gas-phase proton-transfer reaction Al(CH3)2Cl + HI → Al(CH3)2I + HCl | CCSD(T)//ωB97X-D3(BJ) (remark: the same calculation in ωB97M-V missed its lab check on activation energies; the saddle lies below the separated products; its basis overbinds saddles with such heavy atoms, so the barrier is probably too low) | H(TS) − H(separated reactants) at 298 K on the singlet (S = 0) surface: 0.8 kJ/mol